First-principles data

r2SCAN gives L21 MgNi$_{2}$Sn an energy of formation of -0.2 eV per atom.
HSE06 predicts that CaTa$_{2}$O$_{4}$ (space group No. 35) has an energy of formation of -2.8 eV per atom.
r2SCAN gives ordered Ga$_{0.25}$Al$_{0.75}$ (space group No. 166) an energy of formation of 0.0 eV per atom.
r2SCAN gives Tl2Zn3Se4 (space group P2/c) an energy of formation of -0.7 eV per atom.
r2SCAN gives ScTi$_{2}$B$_{6}$ (space group No. 191) an energy of formation of -1.0 eV per atom.
r2SCAN predicts that Ag3Cd3In (space group I4mm) has an energy of formation of 0.0 eV per atom.
HSE06 predicts that Y$_{4}$In$_{2}$O$_{9}$ (space group No. 36) has an energy of formation of -3.0 eV per atom.
HSE06 predicts that LaPSe$_{4}$ (space group No. 142) has an energy of formation of -1.1 eV per atom.
r2SCAN predicts that ruthenium monosilicide (space group No. 187) has an energy of formation of -0.5 eV per atom. In experiments on RuSi (phase not stated), the formation enthalpy is -67 kJ/mol, or -0.347 eV/atom (298 K).
HSE06 predicts that K$_{2}$MgH$_{4}$ (space group No. 139) has an energy of formation of -0.3 eV per atom.
HSEsol predicts that CdZnSiAs$_{2}$S (space group No. 36) has an energy of formation of -0.4 eV per atom.
r2SCAN gives DyHg2 (space group P6/mmm) an energy of formation of -0.5 eV per atom.
r²SCAN+rVV10 gives Co$_{2}$GaRh$_{3}$S$_{8}$ (space group No. 166) an energy of formation of -0.6 eV per atom.
r²SCAN+U predicts that ferric titanate (space group No. 2) has an energy of formation of -2.3 eV per atom. Experimentally, Fe2TiO5 (pseudobrookite, Cmcm) has a formation enthalpy of -1753.5 kJ/mol (298 K).
r2SCAN predicts that CsSbO(OH)$_{4}$ (space group No. 2) has an energy of formation of -1.4 eV per atom.
r2SCAN predicts that Mg$_{3}$B$_{4}$O (space group No. 166) has an energy of formation of -0.9 eV per atom.
r2SCAN predicts that La3ThSi8 (space group C222) has an energy of formation of -0.7 eV per atom.
r²SCAN+rVV10 predicts that Cs2Cu2In2Te5 (space group I-4) has an energy of formation of -0.6 eV per atom.
r2SCAN gives Li$_{6}$Mg$_{2}$SnSe$_{6}$ (space group No. 148) an energy of formation of -1.3 eV per atom.
r²SCAN+rVV10 gives RaTiSe$_{3}$ (space group No. 4) (spin-restricted) an energy of formation of -1.8 eV per atom.
r²SCAN+rVV10 predicts that Pt$_{4}$Ge$_{3}$SiTe$_{4}$ (space group No. 146) has an energy of formation of -0.5 eV per atom.
r²SCAN+rVV10 gives NaB$_{12}$N$_{12}$(N$_{3}$) (space group No. 38) an energy of formation of -1.2 eV per atom.
r2SCAN predicts that NiBeSi (space group No. 216) has an energy of formation of -0.2 eV per atom.
vdW-DF3-opt2 predicts that Y$_{4}$In$_{3}$Te$_{9}$ (space group No. 166) has an energy of formation of -0.9 eV per atom.